Simulation summary

trigonal Ta2NbWC2 (tantalum niobium tungsten carbide) [P3m1], point defect V_Ta[0] (site 1 of 2), supercell of 24 atoms by GGA-PBEsol → density of states N(E) averaged over approximately EF ± 0.4 eV 0.394 states/eV per atom
triclinic In5GaP2Sb4 [P1], point defect Cd_In (site 3 of 5), site fraction 1/10 by r2SCAN+SOC → density of states N(E) averaged over approximately EF ± 0.4 eV 0.165 states/eV per atom